Calculated properties

| Compound | Space group | Method | Remark | Formation energy per atom [eV per atom] |
|---|---|---|---|---|
| As2SO2 | C2 | RPA@r²SCAN | doubtful: it includes the strain energy of another functional's geometry | -0.90 |
| Ca3HfTi2Ir3Ga3 | Imm2 | vdW-DF | doubtful: it includes the strain energy of another functional's geometry | -0.44 |
| SrCaSe2S2 | Pnc2 | SevenNet-l3i5 (machine-learned potential) | - | -1.33 |
| Mn6Fe2Co | Immm | PBEsol | - | 0.08 |